DFT results

compound, case, theory, remark, O K-edge absorption cross section at the 1st of 2 peaks [Mb], σ_abs at O K-edge peak 2 of 2 [Mb]
InGaZnO4 in the amorphous phase, "O atom (neighbours Ga at 1.91 Å (which has 4 O), Ga at 1.92 Å (4 O), Ga at 1.97 Å (5 O), Zn at 2.06 Å (6 O)), defect-free, quenched sample 2, 1 eV broadening, energy scale calibrated to ZnO's measured peak", LAK with a full core hole on r2SCAN geometries, not checked against measurements; a learned potential made the glass, 1.08, 0.83